Relaxed structures from a DFT study of the etch step (*O)3Si(OCH3) + HCl(g) → (*O)2SiCl(OCH3) + *OH (HCl breaking the Si-O back bond) on α-cristobalite SiO2(101) with 4.9 OCH3 per nm²

They can include metastable forms, forms that only their symmetry keeps from distorting, and reference structures, such as a clean host or a free molecule. Many lattices were held, and may come from another functional. Learned potentials proposed many of the starting structures, and made any amorphous part.

A slab (8 C, 1 Cl, 33 H, 64 O and 32 Si atoms), relaxed in r2SCAN+rVV10 with the first 40 atoms held:
138
Lattice="12.8567 0 0 -2.0524 12.6918 0 0 0 25" pbc="T T F"
H 7.08 2.814 6
H 3.353 5.987 6
H -0.375 9.16 6
H 8.755 12.333 6
H 1.73 0.184 6.474
H 10.859 3.357 6.474
H 7.132 6.53 6.474
H 3.405 9.703 6.474
O 5.86 1.102 7.332
O 2.133 4.275 7.332
O 11.262 7.448 7.332
O 7.535 10.621 7.332
Si 6.589 2.542 7.355
Si 2.862 5.715 7.355
Si -0.866 8.888 7.355
Si 8.264 12.061 7.355
Si 2.254 0.295 7.843
O 9.267 0.518 7.774
Si 11.383 3.467 7.843
O 5.539 3.691 7.774
Si 7.656 6.64 7.843
O 1.812 6.864 7.774
Si 3.929 9.813 7.843
O 10.941 10.037 7.774
O 0 2.816 7.898
O 9.129 5.989 7.898
O 5.402 9.162 7.898
O 1.675 12.335 7.898
Si 5.232 0.017 8.345
O 2.383 1.84 8.29
Si 1.505 3.19 8.345
O 11.512 5.013 8.29
Si 10.634 6.363 8.345
O 7.785 8.186 8.29
Si 6.907 9.536 8.345
O 4.058 11.358 8.29
O 7.806 2.577 8.414
O 4.078 5.75 8.414
O 0.351 8.923 8.414
O 9.481 12.096 8.414
Si 9.106 1.72 8.838
Si 5.377 4.891 8.844
Si 1.65 8.065 8.847
Si 10.776 11.237 8.842
O 10.408 2.677 8.867
O 6.679 5.848 8.867
O 2.953 9.023 8.868
O -0.773 12.189 8.869
O 5.267 0.633 9.844
O 1.535 3.831 9.828
O 10.673 7.001 9.829
O 6.927 10.168 9.837
O 8.917 1.103 10.314
O 5.185 4.271 10.322
O 1.464 7.47 10.336
O 10.543 10.634 10.319
Si 4.718 0.366 11.339
O 0.248 2.115 11.305
Si 0.984 3.553 11.319
O 9.328 5.321 11.301
Si 10.106 6.736 11.316
O 5.619 8.47 11.318
Si 6.387 9.891 11.333
O 1.921 11.624 11.343
O -0.059 4.705 11.744
O 9.082 7.911 11.724
Si 9.562 1.292 11.783
O 3.686 1.528 11.764
Si 5.815 4.428 11.803
Si 2.07 7.614 11.828
O -0.209 10.092 11.814
Si -1.673 10.78 11.792
O 5.348 11.052 11.777
O 11.018 0.605 11.87
O 7.284 3.762 11.885
O 3.545 6.964 11.919
O 9.716 2.852 12.161
O 5.955 5.988 12.196
O -1.497 12.331 12.211
Si 12.529 0.992 12.311
Si 8.796 4.174 12.302
Si 5.069 7.332 12.324
O 2.187 9.169 12.27
Si 1.277 10.505 12.302
O 5.929 0.391 12.415
O 2.213 3.606 12.366
O 11.321 6.764 12.381
O 7.602 9.94 12.393
O 8.557 0.567 12.814
Si 3.499 2.747 12.819
O 4.832 3.671 12.837
Si -0.244 5.904 12.821
O 1.083 6.838 12.841
Si 8.899 9.085 12.827
O 10.222 10.028 12.848
Si 5.225 12.286 12.813
O -0.244 1.593 13.81
O 8.895 4.742 13.814
O 5.187 7.908 13.831
O 1.238 11.123 13.805
O 3.198 2.237 14.322
O -0.528 5.377 14.32
O 8.629 8.523 14.313
H 4.171 9.988 14.342
O 5.185 11.811 14.371
H 4.204 0.472 14.743
H 0.629 3.692 14.729
H 9.788 6.842 14.731
H -0.443 10.305 14.725
H 10.073 3.338 14.807
H 6.522 6.632 14.791
C 9.146 3.902 14.944
C 0.637 10.403 14.879
H 0.978 0.398 14.986
C -0.046 0.785 14.971
H 5.139 1.963 15.049
C 5.566 7.133 14.967
H 1.076 9.404 14.981
C 4.303 10.863 14.98
H 10.044 12.648 15.007
C 4.144 1.505 15.098
H 8.321 3.201 15.106
C 0.456 4.702 15.108
H 1.402 5.254 15.109
C 9.609 7.853 15.107
H 10.555 8.406 15.112
H 4.799 6.387 15.203
H 3.337 11.33 15.18
H 6.336 12.45 15.418
H -0.207 1.418 15.846
H 9.245 4.547 15.818
H 5.675 7.817 15.81
H 0.812 10.965 15.799
H 4.765 10.553 15.919
H 3.802 1.512 16.135
H 0.075 4.647 16.129
H 9.223 7.8 16.127
Cl 9.226 0.223 16.327

A slab (8 C, 1 Cl, 33 H, 64 O and 32 Si atoms), relaxed in r2SCAN+rVV10 with the first 40 atoms held:
138
Lattice="12.8567 0 0 -2.0524 12.6918 0 0 0 25" pbc="T T F"
H 7.08 2.814 6
H 3.353 5.987 6
H -0.375 9.16 6
H 8.755 12.333 6
H 1.73 0.184 6.474
H 10.859 3.357 6.474
H 7.132 6.53 6.474
H 3.405 9.703 6.474
O 5.86 1.102 7.332
O 2.133 4.275 7.332
O 11.262 7.448 7.332
O 7.535 10.621 7.332
Si 6.589 2.542 7.355
Si 2.862 5.715 7.355
Si -0.866 8.888 7.355
Si 8.264 12.061 7.355
Si 2.254 0.295 7.843
O 9.267 0.518 7.774
Si 11.383 3.467 7.843
O 5.539 3.691 7.774
Si 7.656 6.64 7.843
O 1.812 6.864 7.774
Si 3.929 9.813 7.843
O 10.941 10.037 7.774
O 0 2.816 7.898
O 9.129 5.989 7.898
O 5.402 9.162 7.898
O 1.675 12.335 7.898
Si 5.232 0.017 8.345
O 2.383 1.84 8.29
Si 1.505 3.19 8.345
O 11.512 5.013 8.29
Si 10.634 6.363 8.345
O 7.785 8.186 8.29
Si 6.907 9.536 8.345
O 4.058 11.358 8.29
O 7.806 2.577 8.414
O 4.078 5.75 8.414
O 0.351 8.923 8.414
O 9.481 12.096 8.414
Si 9.104 1.719 8.833
Si 5.376 4.891 8.842
Si 1.648 8.058 8.848
Si 10.77 11.237 8.84
O 10.408 2.673 8.86
O 6.678 5.849 8.865
O 2.949 9.022 8.869
O -0.773 12.183 8.869
O 1.563 3.863 9.813
O 10.723 7.042 9.807
O 6.922 10.161 9.848
O 5.272 0.581 9.875
O 8.923 1.105 10.31
O 5.192 4.257 10.314
O 1.473 7.401 10.313
O 10.479 10.66 10.317
O 9.256 5.459 11.227
O 0.399 2.102 11.301
Si 1.058 3.573 11.313
Si 10.138 6.802 11.286
Si 4.704 0.335 11.371
O 5.605 8.547 11.404
Si 6.425 9.94 11.371
O 1.845 11.625 11.376
Si 9.673 1.43 11.694
O 9.17 8.012 11.699
O -0.261 10.05 11.705
O 11.105 0.689 11.773
O 3.732 1.563 11.759
O 7.335 3.783 11.833
Si 5.861 4.443 11.775
O -0.05 4.657 11.754
Si 2.058 7.572 11.811
Si -1.687 10.791 11.765
O 5.513 11.185 11.85
O 9.882 3.025 11.884
O 3.558 6.988 11.934
O 5.984 6.015 12.123
Si 8.852 4.234 12.182
O 2.062 9.122 12.219
O -1.444 12.331 12.191
Si 12.608 1.003 12.277
O 2.295 3.673 12.349
Si 5.084 7.344 12.345
Si 1.192 10.47 12.29
O 11.336 6.735 12.368
O 7.64 9.953 12.43
O 5.851 0.269 12.529
Si 3.562 2.785 12.811
O 4.907 3.69 12.843
Si -0.24 5.865 12.816
O 1.103 6.767 12.837
Si 8.945 9.122 12.849
O 8.682 0.91 12.854
O 10.234 10.105 12.891
Si 4.673 11.726 13.114
O 3.754 10.497 13.608
H 9.045 0.742 13.728
O 8.994 4.722 13.724
O -0.248 1.566 13.799
O 0.991 11.047 13.799
O 5.235 7.795 13.892
O 3.232 2.273 14.31
O -0.542 5.349 14.319
O 8.693 8.51 14.32
H 10.212 3.293 14.621
H -0.847 10.536 14.63
H 0.654 3.68 14.689
H 9.823 6.804 14.709
H 0.39 9.259 14.712
H 4.039 0.413 14.767
H 1.193 0.476 14.829
C 9.274 3.831 14.798
H 6.667 6.57 14.771
H 2.831 9.132 14.79
C 0.221 10.342 14.768
C 0.155 0.803 14.935
H 8.456 3.113 14.935
C 5.64 6.91 14.933
C 3.482 10 14.905
Cl 5.565 12.194 14.942
H 5.162 1.785 14.956
H 4.977 6.04 14.997
C 4.123 1.461 15.074
C 0.443 4.671 15.101
H 1.374 5.246 15.143
C 9.682 7.82 15.085
H 10.643 8.347 15.057
H 10.314 12.62 15.07
H 4.404 9.685 15.394
H 2.977 10.754 15.516
H 9.38 4.427 15.706
H 0.07 1.448 15.812
H 0.521 10.691 15.759
H 5.593 7.464 15.873
H 3.839 1.552 16.125
H 0.043 4.565 16.112
H 9.329 7.783 16.118

A slab (8 C, 1 Cl, 33 H, 64 O and 32 Si atoms), relaxed in r2SCAN+rVV10 with the first 40 atoms held:
138
Lattice="12.8567 0 0 -2.0524 12.6918 0 0 0 25" pbc="T T F"
H 7.08 2.814 6
H 3.353 5.987 6
H -0.375 9.16 6
H 8.755 12.333 6
H 1.73 0.184 6.474
H 10.859 3.357 6.474
H 7.132 6.53 6.474
H 3.405 9.703 6.474
O 5.86 1.102 7.332
O 2.133 4.275 7.332
O 11.262 7.448 7.332
O 7.535 10.621 7.332
Si 6.589 2.542 7.355
Si 2.862 5.715 7.355
Si -0.866 8.888 7.355
Si 8.264 12.061 7.355
Si 2.254 0.295 7.843
O 9.267 0.518 7.774
Si 11.383 3.467 7.843
O 5.539 3.691 7.774
Si 7.656 6.64 7.843
O 1.812 6.864 7.774
Si 3.929 9.813 7.843
O 10.941 10.037 7.774
O 0 2.816 7.898
O 9.129 5.989 7.898
O 5.402 9.162 7.898
O 1.675 12.335 7.898
Si 5.232 0.017 8.345
O 2.383 1.84 8.29
Si 1.505 3.19 8.345
O 11.512 5.013 8.29
Si 10.634 6.363 8.345
O 7.785 8.186 8.29
Si 6.907 9.536 8.345
O 4.058 11.358 8.29
O 7.806 2.577 8.414
O 4.078 5.75 8.414
O 0.351 8.923 8.414
O 9.481 12.096 8.414
Si 9.106 1.72 8.839
Si 5.377 4.891 8.843
Si 1.651 8.065 8.847
Si 10.776 11.237 8.842
O 10.408 2.677 8.866
O 6.679 5.848 8.867
O 2.953 9.023 8.867
O -0.773 12.189 8.869
O 5.27 0.639 9.842
O 1.538 3.831 9.828
O 10.672 6.999 9.83
O 6.925 10.168 9.837
O 8.916 1.107 10.316
O 5.178 4.267 10.318
O 1.466 7.474 10.338
O 10.549 10.634 10.321
Si 4.717 0.361 11.332
O 0.243 2.112 11.293
Si 0.983 3.548 11.316
O 9.325 5.321 11.302
Si 10.106 6.735 11.318
O 5.621 8.466 11.32
Si 6.386 9.889 11.333
O 1.927 11.615 11.317
O -0.057 4.702 11.743
O 9.086 7.911 11.728
Si 9.557 1.295 11.787
O 3.679 1.517 11.761
Si 5.81 4.42 11.797
Si 2.07 7.617 11.832
O -0.208 10.099 11.831
Si -1.673 10.783 11.797
O 5.345 11.048 11.776
O 11.013 0.608 11.873
O 7.279 3.754 11.873
O 3.544 6.967 11.924
O 9.71 2.854 12.172
O 5.952 5.98 12.191
O -1.502 12.334 12.215
Si 12.525 0.997 12.309
Si 8.787 4.176 12.3
Si 5.072 7.327 12.325
O 2.184 9.171 12.279
Si 1.283 10.515 12.3
O 5.924 0.386 12.414
O 2.209 3.591 12.369
O 11.321 6.755 12.383
O 7.602 9.942 12.391
O 8.549 0.566 12.813
Si 3.498 2.736 12.818
O 4.829 3.662 12.831
Si -0.241 5.899 12.822
O 1.082 6.837 12.841
Si 8.898 9.087 12.829
Si 5.22 12.282 12.812
O 10.22 10.031 12.85
O -0.243 1.609 13.802
O 8.863 4.753 13.81
O 5.2 7.899 13.832
O 1.269 11.17 13.787
O 3.209 2.228 14.325
O -0.522 5.367 14.32
O 8.623 8.527 14.315
H 4.136 9.999 14.275
O 5.18 11.806 14.369
H 0.65 3.691 14.727
H 9.765 6.829 14.709
H -0.432 10.41 14.724
H 4.322 0.547 14.819
H 6.489 6.575 14.791
C 9.041 3.906 14.95
C 0.647 10.511 14.887
H 1.022 0.533 15.038
C -0.033 0.813 14.969
H 8.309 3.092 14.963
H 10.047 3.477 14.951
C 5.556 7.117 14.97
H 1.079 9.517 15.048
C 4.327 10.823 14.965
H 10.146 12.606 14.96
C 4.19 1.586 15.137
H 5.153 2.105 15.082
C 0.465 4.698 15.11
H 1.406 5.259 15.118
C 9.596 7.836 15.099
H 10.548 8.38 15.114
H 4.76 6.405 15.218
H 3.385 11.286 15.265
H 6.347 12.442 15.408
H 12.548 1.416 15.836
H 8.907 4.52 15.842
H 5.699 7.802 15.807
H 4.846 10.435 15.843
H 0.812 11.12 15.779
H 0.079 4.634 16.129
H 9.21 7.772 16.118
H 3.833 1.609 16.168
Cl 9.25 0.219 16.303

A slab (8 C, 1 Cl, 33 H, 64 O and 32 Si atoms), relaxed in r2SCAN+rVV10 with the first 40 atoms held:
138
Lattice="12.8567 0 0 -2.0524 12.6918 0 0 0 25" pbc="T T F"
H 7.08 2.814 6
H 3.353 5.987 6
H -0.375 9.16 6
H 8.755 12.333 6
H 1.73 0.184 6.474
H 10.859 3.357 6.474
H 7.132 6.53 6.474
H 3.405 9.703 6.474
O 5.86 1.102 7.332
O 2.133 4.275 7.332
O 11.262 7.448 7.332
O 7.535 10.621 7.332
Si 6.589 2.542 7.355
Si 2.862 5.715 7.355
Si -0.866 8.888 7.355
Si 8.264 12.061 7.355
Si 2.254 0.295 7.843
O 9.267 0.518 7.774
Si 11.383 3.467 7.843
O 5.539 3.691 7.774
Si 7.656 6.64 7.843
O 1.812 6.864 7.774
Si 3.929 9.813 7.843
O 10.941 10.037 7.774
O 0 2.816 7.898
O 9.129 5.989 7.898
O 5.402 9.162 7.898
O 1.675 12.335 7.898
Si 5.232 0.017 8.345
O 2.383 1.84 8.29
Si 1.505 3.19 8.345
O 11.512 5.013 8.29
Si 10.634 6.363 8.345
O 7.785 8.186 8.29
Si 6.907 9.536 8.345
O 4.058 11.358 8.29
O 7.806 2.577 8.414
O 4.078 5.75 8.414
O 0.351 8.923 8.414
O 9.481 12.096 8.414
Si 9.101 1.719 8.843
Si 5.379 4.893 8.838
Si 1.65 8.064 8.844
Si 10.78 11.238 8.848
O 10.409 2.67 8.868
O 6.68 5.85 8.866
O 2.952 9.022 8.867
O -0.774 12.196 8.867
O 5.25 0.648 9.836
O 1.542 3.817 9.839
O 10.665 7.006 9.828
O 6.938 10.171 9.83
O 8.874 1.118 10.322
O 5.188 4.278 10.314
O 1.459 7.441 10.319
O 10.596 10.649 10.34
Si 4.702 0.388 11.332
O 0.234 2.116 11.314
Si 0.979 3.551 11.327
O 9.348 5.307 11.297
Si 10.101 6.736 11.316
O 5.575 8.519 11.322
Si 6.366 9.927 11.319
O 1.876 11.662 11.337
O -0.051 4.716 11.747
O 9.068 7.901 11.735
O 5.355 11.116 11.716
O 10.966 0.593 11.845
Si 9.503 1.281 11.799
O 3.667 1.56 11.753
Si 5.823 4.478 11.786
Si 2.08 7.608 11.802
Si -1.663 10.803 11.836
O 7.276 3.787 11.885
O 3.547 6.941 11.902
O -0.19 10.154 11.941
O 5.985 6.041 12.15
O 9.679 2.835 12.205
O 2.224 9.171 12.18
Si 12.46 1.011 12.3
Si 8.789 4.183 12.312
Si 5.06 7.357 12.315
Si 1.34 10.513 12.339
O -1.546 12.36 12.269
O 5.915 0.445 12.393
O 2.182 3.574 12.413
O 11.322 6.774 12.374
O 7.583 9.952 12.382
Si 3.535 2.782 12.802
O 4.806 3.767 12.817
Si -0.237 5.925 12.814
O 1.087 6.86 12.832
Si 8.877 9.093 12.819
O 10.199 10.032 12.847
Si 5.162 12.285 12.825
O 8.534 0.539 12.855
O 12.464 1.661 13.789
O 8.884 4.787 13.809
O 5.165 7.902 13.835
O 1.474 11.063 13.853
H 2.278 0.588 14.134
O -0.519 5.403 14.317
O 8.584 8.555 14.312
O 4.881 11.713 14.305
O 3.491 2.278 14.351
H 10.805 0.842 14.748
H 9.744 6.87 14.715
H 2.847 9.739 14.697
H 0.594 3.71 14.77
H 6.442 6.553 14.781
H 6.059 10.056 14.757
C 11.881 0.985 14.899
C 2.642 1.268 14.905
C 5.487 7.06 14.946
H 8.585 3.058 14.952
H 10.225 3.782 15.025
C 9.153 3.994 14.967
C 1.949 10.304 14.964
H 12.352 0.008 15.059
C 0.465 4.742 15.11
H 1.429 5.261 15.061
H 4.706 6.31 15.111
C 9.554 7.871 15.108
H 10.496 8.429 15.142
C 5.858 11.067 15.12
H 6.795 11.635 15.135
H 4.801 2.657 15.333
H 1.174 9.617 15.318
H 1.798 1.742 15.41
H 3.234 0.698 15.624
H 12.031 1.604 15.786
H 8.846 4.57 15.841
H 5.566 7.696 15.829
H 2.203 11.007 15.759
H 0.114 4.743 16.143
H 9.151 7.793 16.12
H 5.457 11.019 16.134
Cl 5.778 2.897 16.189

A slab (8 C, 1 Cl, 33 H, 64 O and 32 Si atoms), relaxed in r2SCAN+rVV10 with the first 40 atoms held:
138
Lattice="12.8567 0 0 -2.0524 12.6918 0 0 0 25" pbc="T T F"
H 7.08 2.814 6
H 3.353 5.987 6
H -0.375 9.16 6
H 8.755 12.333 6
H 1.73 0.184 6.474
H 10.859 3.357 6.474
H 7.132 6.53 6.474
H 3.405 9.703 6.474
O 5.86 1.102 7.332
O 2.133 4.275 7.332
O 11.262 7.448 7.332
O 7.535 10.621 7.332
Si 6.589 2.542 7.355
Si 2.862 5.715 7.355
Si -0.866 8.888 7.355
Si 8.264 12.061 7.355
Si 2.254 0.295 7.843
O 9.267 0.518 7.774
Si 11.383 3.467 7.843
O 5.539 3.691 7.774
Si 7.656 6.64 7.843
O 1.812 6.864 7.774
Si 3.929 9.813 7.843
O 10.941 10.037 7.774
O 0 2.816 7.898
O 9.129 5.989 7.898
O 5.402 9.162 7.898
O 1.675 12.335 7.898
Si 5.232 0.017 8.345
O 2.383 1.84 8.29
Si 1.505 3.19 8.345
O 11.512 5.013 8.29
Si 10.634 6.363 8.345
O 7.785 8.186 8.29
Si 6.907 9.536 8.345
O 4.058 11.358 8.29
O 7.806 2.577 8.414
O 4.078 5.75 8.414
O 0.351 8.923 8.414
O 9.481 12.096 8.414
Si 9.105 1.72 8.843
Si 5.376 4.891 8.844
Si 1.649 8.064 8.843
Si 10.781 11.237 8.847
O 10.408 2.676 8.867
O 6.679 5.848 8.868
O 2.953 9.021 8.868
O -0.774 12.194 8.867
O 5.269 0.648 9.836
O 1.53 3.837 9.824
O 10.67 7.004 9.829
O 6.916 10.174 9.833
O 8.914 1.115 10.327
O 5.173 4.277 10.322
O 1.446 7.456 10.322
O 10.595 10.634 10.332
Si 4.701 0.394 11.325
O 0.22 2.141 11.302
Si 0.97 3.573 11.313
O 9.338 5.318 11.298
Si 10.106 6.74 11.317
O 5.615 8.482 11.339
Si 6.378 9.905 11.329
O 1.894 11.658 11.319
O 3.672 1.563 11.735
O -0.063 4.737 11.733
O 9.078 7.912 11.729
Si 9.538 1.297 11.807
Si 5.796 4.436 11.804
Si 2.07 7.617 11.804
Si -1.648 10.801 11.821
O 5.344 11.064 11.78
O 11 0.625 11.906
O 7.264 3.767 11.88
O 3.537 6.944 11.878
O -0.179 10.139 11.924
O 9.674 2.854 12.208
O 5.948 5.996 12.198
O 2.228 9.177 12.2
O -1.508 12.361 12.219
Si 12.518 1.02 12.319
Si 8.771 4.193 12.303
Si 5.046 7.331 12.316
Si 1.342 10.524 12.326
O 5.917 0.437 12.398
O 2.195 3.625 12.363
O 11.316 6.78 12.385
O 7.608 9.963 12.37
O 8.542 0.542 12.834
Si 3.479 2.762 12.813
O 4.811 3.689 12.844
Si -0.24 5.929 12.82
O 1.081 6.871 12.838
Si 8.899 9.102 12.814
O 10.22 10.042 12.847
Si 5.177 12.295 12.812
O -0.234 1.635 13.811
O 8.845 4.816 13.794
O 5.116 7.892 13.835
O 1.475 11.115 13.828
O 3.165 2.23 14.304
O -0.513 5.395 14.318
O 8.594 8.565 14.307
O 4.944 11.784 14.352
H 5.861 9.914 14.494
H 0.715 3.754 14.707
H 9.773 6.887 14.693
H 4.389 0.614 14.783
H 2.569 9.664 14.845
H 0.865 0.25 14.908
H 9.431 3.175 14.941
H 6.353 6.596 14.892
H 6.912 11.304 14.897
C -0.046 0.853 14.987
C 8.732 4.017 14.971
C 5.366 7.063 14.968
C 1.692 10.305 14.981
C 5.902 10.893 14.971
C 4.152 1.622 15.138
H 7.714 3.63 15.087
C 0.484 4.744 15.108
H 1.403 5.34 15.144
H 4.601 6.284 15.064
C 9.56 7.876 15.105
H 11.952 0.196 15.165
H 5.066 2.222 15.163
H 10.491 8.449 15.171
H 0.816 9.68 15.19
H 6.994 0.29 15.579
H 0.054 1.541 15.828
H 8.975 4.649 15.827
H 1.865 10.973 15.827
H 5.338 7.699 15.855
H 5.624 10.808 16.022
H 3.745 1.561 16.148
H 0.086 4.642 16.119
H 9.139 7.768 16.107
Cl 7.197 1.013 16.666

A slab (8 C, 1 Cl, 33 H, 64 O and 32 Si atoms), relaxed in r2SCAN+rVV10 with the first 40 atoms held:
138
Lattice="12.8567 0 0 -2.0524 12.6918 0 0 0 25" pbc="T T F"
H 7.08 2.814 6
H 3.353 5.987 6
H -0.375 9.16 6
H 8.755 12.333 6
H 1.73 0.184 6.474
H 10.859 3.357 6.474
H 7.132 6.53 6.474
H 3.405 9.703 6.474
O 5.86 1.102 7.332
O 2.133 4.275 7.332
O 11.262 7.448 7.332
O 7.535 10.621 7.332
Si 6.589 2.542 7.355
Si 2.862 5.715 7.355
Si -0.866 8.888 7.355
Si 8.264 12.061 7.355
Si 2.254 0.295 7.843
O 9.267 0.518 7.774
Si 11.383 3.467 7.843
O 5.539 3.691 7.774
Si 7.656 6.64 7.843
O 1.812 6.864 7.774
Si 3.929 9.813 7.843
O 10.941 10.037 7.774
O 0 2.816 7.898
O 9.129 5.989 7.898
O 5.402 9.162 7.898
O 1.675 12.335 7.898
Si 5.232 0.017 8.345
O 2.383 1.84 8.29
Si 1.505 3.19 8.345
O 11.512 5.013 8.29
Si 10.634 6.363 8.345
O 7.785 8.186 8.29
Si 6.907 9.536 8.345
O 4.058 11.358 8.29
O 7.806 2.577 8.414
O 4.078 5.75 8.414
O 0.351 8.923 8.414
O 9.481 12.096 8.414
Si 9.106 1.72 8.839
Si 5.377 4.891 8.843
Si 1.651 8.065 8.847
Si 10.776 11.238 8.842
O 10.408 2.676 8.866
O 6.679 5.848 8.867
O 2.954 9.023 8.868
O -0.772 12.189 8.869
O 5.268 0.637 9.843
O 1.535 3.834 9.827
O 10.673 7.003 9.828
O 6.925 10.168 9.837
O 8.914 1.106 10.315
O 5.183 4.268 10.319
O 1.466 7.469 10.336
O 10.548 10.636 10.321
Si 4.722 0.36 11.337
O 0.258 2.104 11.294
Si 0.988 3.546 11.318
O 9.338 5.312 11.297
Si 10.11 6.731 11.315
O 5.627 8.46 11.318
Si 6.389 9.884 11.333
O 1.934 11.613 11.331
O 9.082 7.899 11.73
Si 9.561 1.289 11.784
O 3.684 1.514 11.77
Si 5.817 4.419 11.799
O -0.06 4.691 11.754
Si 2.073 7.609 11.829
O -0.205 10.096 11.823
Si -1.671 10.778 11.796
O 5.348 11.04 11.782
O 11.018 0.603 11.863
O 7.286 3.754 11.875
O 3.549 6.961 11.915
O 9.714 2.847 12.173
O 5.958 5.978 12.199
O -1.503 12.327 12.227
Si 12.528 0.992 12.306
Si 8.796 4.172 12.299
Si 5.074 7.324 12.324
O 2.186 9.162 12.275
Si 1.285 10.505 12.302
O 5.935 0.387 12.412
O 2.218 3.596 12.365
O 11.328 6.76 12.375
O 7.607 9.938 12.39
O 8.561 0.555 12.815
Si 3.502 2.738 12.821
O 4.837 3.658 12.832
Si -0.241 5.897 12.823
O 1.089 6.826 12.839
Si 8.9 9.079 12.828
O 10.225 10.018 12.848
Si 5.227 12.278 12.813
O -0.253 1.616 13.795
O 8.884 4.759 13.804
O 5.192 7.901 13.831
O 1.261 11.143 13.796
O 3.207 2.239 14.33
O -0.533 5.382 14.324
O 8.623 8.523 14.315
H 4.148 9.993 14.308
O 5.185 11.803 14.372
H 0.595 3.676 14.732
H 9.795 6.842 14.702
H -0.435 10.349 14.71
H 4.258 0.521 14.823
H 6.513 6.615 14.796
H 9.879 3.276 14.881
C 0.641 10.461 14.884
H 11.965 0.011 14.978
C 12.697 0.826 14.98
C 9.008 3.931 14.962
C 5.566 7.131 14.973
H 1.083 9.47 15.036
C 4.323 10.836 14.98
H 0.851 0.417 15.076
C 4.175 1.567 15.132
H 5.157 2.046 15.055
H 8.112 3.317 15.103
C 0.436 4.688 15.113
H 1.392 5.223 15.119
C 9.598 7.839 15.104
H 10.537 8.403 15.14
H 4.789 6.4 15.222
H 3.374 11.302 15.251
H 6.224 12.534 15.448
H 12.486 1.476 15.83
H 9.13 4.588 15.826
H 5.689 7.823 15.807
H 0.791 11.06 15.784
H 4.828 10.473 15.876
H 0.051 4.638 16.132
H 9.199 7.753 16.116
H 3.838 1.616 16.169
Cl 9.026 0.392 16.391

A slab (8 C, 1 Cl, 33 H, 64 O and 32 Si atoms), relaxed in r2SCAN+rVV10 with the first 40 atoms held:
138
Lattice="12.8567 0 0 -2.0524 12.6918 0 0 0 25" pbc="T T F"
H 7.08 2.814 6
H 3.353 5.987 6
H -0.375 9.16 6
H 8.755 12.333 6
H 1.73 0.184 6.474
H 10.859 3.357 6.474
H 7.132 6.53 6.474
H 3.405 9.703 6.474
O 5.86 1.102 7.332
O 2.133 4.275 7.332
O 11.262 7.448 7.332
O 7.535 10.621 7.332
Si 6.589 2.542 7.355
Si 2.862 5.715 7.355
Si -0.866 8.888 7.355
Si 8.264 12.061 7.355
Si 2.254 0.295 7.843
O 9.267 0.518 7.774
Si 11.383 3.467 7.843
O 5.539 3.691 7.774
Si 7.656 6.64 7.843
O 1.812 6.864 7.774
Si 3.929 9.813 7.843
O 10.941 10.037 7.774
O 0 2.816 7.898
O 9.129 5.989 7.898
O 5.402 9.162 7.898
O 1.675 12.335 7.898
Si 5.232 0.017 8.345
O 2.383 1.84 8.29
Si 1.505 3.19 8.345
O 11.512 5.013 8.29
Si 10.634 6.363 8.345
O 7.785 8.186 8.29
Si 6.907 9.536 8.345
O 4.058 11.358 8.29
O 7.806 2.577 8.414
O 4.078 5.75 8.414
O 0.351 8.923 8.414
O 9.481 12.096 8.414
Si 9.099 1.717 8.842
Si 5.38 4.895 8.848
Si 1.646 8.065 8.839
Si 10.781 11.239 8.844
O 10.408 2.665 8.871
O 6.681 5.85 8.864
O 2.952 9.019 8.866
O -0.773 12.196 8.865
O 1.531 3.834 9.828
O 10.66 7.016 9.823
O 7 10.115 9.841
O 5.287 0.626 9.851
O 8.843 1.091 10.316
O 5.208 4.313 10.341
O 1.402 7.46 10.31
O 10.598 10.657 10.335
H 5.457 11.911 10.883
O 0.164 2.209 11.333
Si 0.95 3.621 11.318
O 9.269 5.429 11.345
Si 10.08 6.825 11.317
Si 6.373 9.966 11.326
Si 4.726 0.495 11.364
O 5.615 8.561 11.517
O 5.289 11.163 11.47
O 1.958 11.754 11.498
O 3.634 1.653 11.666
O -0.068 4.81 11.704
O 9.091 8.043 11.694
O 10.939 0.625 11.83
Si 9.494 1.343 11.782
Si 5.797 4.521 11.837
O 3.517 6.971 11.783
Si 2.056 7.649 11.774
Si -1.641 10.872 11.814
O -0.163 10.236 11.909
O 7.261 3.85 11.963
O 9.692 2.919 12.064
O 2.223 9.21 12.145
O 5.939 6.081 12.233
O -1.536 12.443 12.196
Si 12.429 1.061 12.287
Si 8.79 4.241 12.328
O 5.931 0.724 12.411
O 2.148 3.648 12.401
O 11.303 6.85 12.377
Si 4.965 7.367 12.386
O 7.582 10.074 12.403
Si 1.359 10.55 12.378
Si 3.483 2.818 12.791
O 4.767 3.791 12.838
Si -0.252 5.997 12.797
O 1.073 6.929 12.835
Si 8.892 9.214 12.802
O 8.536 0.672 12.885
O 10.221 10.144 12.855
Si 7.065 0.62 13.546
O 12.407 1.65 13.802
O 8.983 4.739 13.853
O 4.706 7.756 13.93
O 1.423 10.988 13.935
H 2.136 0.595 14.036
O 3.398 2.246 14.296
O -0.524 5.45 14.293
O 8.643 8.636 14.288
O 7.028 1.867 14.566
H 10.522 3.55 14.596
Cl 4.787 11.591 14.618
H 10.867 0.587 14.729
H 9.761 6.925 14.68
C 2.567 1.221 14.821
H 0.529 3.72 14.756
C 11.914 0.868 14.888
C 9.559 3.965 14.906
H 6.409 7.068 14.92
H 6.213 8.832 14.879
H 2.293 9.348 14.88
H 1.443 5.238 14.969
C 5.679 7.884 14.963
H 10.589 8.466 15.022
H 0.518 9.462 15.033
C 1.451 10.038 14.996
H 10.458 12.649 15.019
C 0.459 4.766 15.069
C 9.627 7.943 15.053
H 8.883 3.157 15.196
H 1.76 1.671 15.406
H 3.178 0.584 15.466
H 5.284 2.483 15.496
C 6.262 2.071 15.748
H 11.985 1.474 15.794
H 9.725 4.636 15.751
H 5.152 7.846 15.918
H 1.566 10.588 15.932
H 0.146 4.813 16.114
H 9.276 7.908 16.087
H 6.139 1.133 16.298
H 6.809 2.779 16.375
